Calculated properties

formula & system & functional & remark & result \\
\hline
o-Hf$_{0.5}$Zr$_{0.5}$O$_{2}$ (Pca2₁, polar) & clamped to the polar phase's (011) plane at -1% biaxial strain, in its own lowest orientation, one quasi-random Hf16Zr16O64 cell & r2SCAN+rVV10 & not checked against measurements & calculated E$_{g}$ 4.6 eV \\
aqueous-phase [Ba(NH$_{3}$)(OH)(H$_{2}$O)$_{6}$]+ & distorted dodecahedral, singlet & ωB97M-V/SMD//B3LYP-D4 with no outer waters & - & HOMO energy -9.830 eV; lowest virtual orbital energy ε$_{L}$ (possibly a diffuse state) 0.275 eV; implicit-solvent free energy of solvation -347.9 kJ/mol; molecular dipole moment referenced to the center of mass 12.58 D \\